At the PBE+D3(BJ) level, the (100) surface of CuSe2 (Pnnm) (12.7 Å film) (remark: doubtful: it includes the strain energy of another functional's geometry) shows a surface energy σ of 0.7 J/m^2.